crystal	symmetry	system	functional	remark	highest optical phonon frequency at Γ [1/cm]
Au2AgSn3	P-3m1	-	MACE-MPA-0 (machine-learned potential)	without LO-TO splitting	150
MoSSe	-	sheet	r²SCAN	without LO-TO splitting	435
Na2LiInP2	P-4m2	-	GGA-PBE	without LO-TO splitting	360
L10 NiFe	P4/mmm, no. 123	(001) in-plane biaxial strain of +1%	GGA-PBEsol	without LO-TO splitting	300
tetragonal Ca2ZnO2Cl2	I4/mmm, no. 139	at p = 5 GPa	GGA-PBEsol	without LO-TO splitting	643
titanium nitride	-	under uniaxial strain of -2% in the [001] direction	MEAM (force field)	without LO-TO splitting	615
rhombohedral CaZnO2 (calcium zinc oxide)	R3m, no. 160	-	MACE-MPA-0+D3(BJ) (machine-learned potential)	without LO-TO splitting	495
hexagonal Rh-Pb compound RhPb	P63/mmc, no. 194	-	GGA-PBE	without LO-TO splitting	169